DFT results

cubic MgO<sub>6</sub>Pb<sub>2</sub>Te (Fm-3m) | DFT (r2SCAN) | formation energy -1.6 eV per atom
monoclinic NZr<sub>4</sub> (P2/m), (100) slab | DFT (r2SCAN) | work function 3.4 eV
Ga2SnTe (I-42d) | HSE06+D3 | calculated band gap 0.9 eV
monoclinic AlO<sub>9</sub>V<sub>3</sub> (C2/c) | r2SCAN+rVV10 | shear modulus 34 GPa | Young's modulus 82 GPa
MgInCrS4 (Imma) | DFT (r2SCAN) | lowest optical vibration 69 cm⁻¹
tetragonal Al<sub>2</sub>CFe<sub>6</sub> (P4/mmm) | DFT (r2SCAN) | formation energy -0.1 eV per atom
tetragonal Ba<sub>2</sub>HfO<sub>4</sub> (I4/mmm) | hybrid DFT (HSE06) | calculated band gap 4.9 eV
orthorhombic CHoRu<sub>2</sub>Si (Cmcm) | DFT (PBEsol) | phonon-limited resistivity at 300 K 37 μΩ cm
orthorhombic NiO<sub>5</sub>Te<sub>2</sub> (Pnma) | r2SCAN+U with independent particles and r2SCAN+U's gap, at long wavelengths | long-wave birefringence by independent particles 0.138 | long-wave refractive index by independent particles 2.21
orthorhombic AlMgSr (Imma) | DFT (r2SCAN) | phonon-limited resistivity at 300 K along the best direction in r2SCAN, with any correction for spin-orbit coupling 19.05 μΩ cm
TbZnSn (P63/mmc) | DFT (r2SCAN) | formation energy -0.7 eV per atom
cubic Mg<sub>3</sub>Se<sub>4</sub>Zn (P-43m) | phonons at Γ and the response to a field (r2SCAN+rVV10) | static permittivity, as AMSET was given it 7.3 | polar phonon's effective energy 38 meV
orthorhombic AlRu<sub>3</sub>Si<sub>2</sub> (Pmma) | DFT (r2SCAN) | density 8.46 g/cm³ | energy above competing phases -3 meV/atom | cohesive energy 6.05 eV/atom | states at Fermi level 0.17 per eV per atom
tetragonal Cd<sub>3</sub>S<sub>4</sub>Zn (I-42m), (110) slab | r2SCAN+rVV10 | surface energy 0.6 J/m²
monoclinic Al<sub>2</sub>Cu<sub>2</sub>SSe<sub>3</sub> (C2) | DFT (r2SCAN) | lattice thermal conductivity along a at 300 K by the Boltzmann equation in r2SCAN 5.91 W/(m K) | lattice thermal conductivity along b at 300 K by the Boltzmann equation in r2SCAN 5.54 W/(m K) | lattice thermal conductivity along c at 300 K by the Boltzmann equation in r2SCAN 5.66 W/(m K) | free path beyond which half of the heat is carried at 300 K by the Boltzmann equation in r2SCAN 146.3 nm | mean lattice thermal conductivity with one isotope of each element at 300 K by the Boltzmann equation in r2SCAN 5.79 W/(m K) | share of the heat-carrying phonons' scattering that is by four-phonon collisions at 300 K by the Boltzmann equation in r2SCAN 13.5 %
Ho6BiO12 (R-3) | r2SCAN, with independent particles | film's extinction coefficient k at 193 nm 0.25 | film's refractive index n at 193 nm 2.60
aurostibite (AuSb<sub>2</sub>), (100) slab | DFT (r2SCAN) | work function 4.6 eV
GdMoO5 (P21/c), (102) surface | DFT (r2SCAN) (remark: perhaps lowered by a distortion) | surface energy 0.5 J/m²
cubic CdHPd<sub>3</sub> (Pm-3m), element: H | r2SCAN, harmonic | root-mean-square displacement of H along one axis at 298 K by r2SCAN 0.262 Å
orthorhombic MgO<sub>5</sub>Zr<sub>2</sub> (Cmcm), temperature: 300 | hybrid DFT (HSE06) | lattice thermal conductivity along c at 300 K by the Boltzmann equation in HSE06 10.04 W/(m K)
ilmenite-type ZnGeO3 (R-3) | DFT (r2SCAN) | lattice thermal conductivity in its best direction at 300 K by the Boltzmann equation in r2SCAN 10.66 W/(m K) | rise in the lattice thermal conductivity in r2SCAN at 300 K with one isotope of each element 1.79 %
monoclinic Co<sub>2</sub>NZr<sub>6</sub> (C2/m), (10-1) slab | DFT (r2SCAN) | work function 3.7 eV
Li2V4O11 (C2/m) | DFT (r2SCAN) | electronic permittivity by r2SCAN 5.19
mullite-type Bi<sub>2</sub>Ga<sub>4</sub>O<sub>9</sub>, (010) slab | DFT (r2SCAN) | ionization energy 5.9 eV
orthorhombic NPtTi<sub>3</sub> (Cmcm) | r2SCAN+rVV10, from the optical spectrum | plasma energy of the free electrons 3.26 eV
Zn2Ge2AsP3 (C2), temperature: 600, carriers: electrons, doping: 19 | DFT (r2SCAN) | rate at which polar phonons scatter electrons in the pure crystal at 600 K 19.6 per ps | electrons' deformation potential 3.7 eV | electronic permittivity, as AMSET was given it 11.2 | static permittivity, as AMSET was given it 12.8 | polar phonon's effective energy 42 meV | longitudinal modulus, as AMSET was given it 150 GPa
chalcopyrite CuGaTe<sub>2</sub>, temperature: 300 | DFT (r2SCAN) | lattice thermal conductivity along c at 300 K by the Boltzmann equation in r2SCAN 11.79 W/(m K); vs measured: thermal conductivity = 0.064 W/(cm K) (chalcopyrite)
orthorhombic Co<sub>2</sub>Si<sub>7</sub>U<sub>3</sub> (Cmmm) | DFT (r2SCAN) | ratio of the second-greatest to the greatest of the three principal plasma energies 0.83 | share of sunlight that a flat surface absorbs 45 % | transmittance of daylight through a film 200 nm thick 0.00 % | plasmonic quality −ε1/ε2 at 555 nm 0.00 | reflectance at 555 nm 52 % | contrast of the reflectance between polarisations at 555 nm 6 points
tetragonal As<sub>4</sub>Mg<sub>2</sub>SiSn (I-4) | phonons at Γ and the response to a field (r2SCAN) | static permittivity, as AMSET was given it 11.6 | polar phonon's effective energy 35 meV
stannite CdCu<sub>2</sub>S<sub>4</sub>Sn (I-42m), (001) slab | DFT (r2SCAN) | ionization energy 5.1 eV
orthorhombic Au<sub>2</sub>O<sub>10</sub>Se<sub>3</sub> (Cmc2<sub>1</sub>) | r2SCAN+rVV10 | magnetic moment 0.0 μB per atom
tetragonal Hf<sub>2</sub>N<sub>2</sub>Ni (I4/mmm), (001) slab, spin-restricted | DFT (r2SCAN) | work function 3.1 eV